1. clean Cu(111), ordered monolayer of the thiol C6H6S (R-SH → RS* + ½ H2, R = phenyl), grafting density 5.21 molecules/nm², 2 per simulation cell: rev-vdW-DF2 (remark: not checked against measurements; without the metal adatoms that real thiolates bind) reaction energy per molecule (from the uncoated surface and the gas, negative if favourable) -1.12 eV, reaction energy per area (from the uncoated surface and the gas, negative if favourable) -5.8 eV/nm²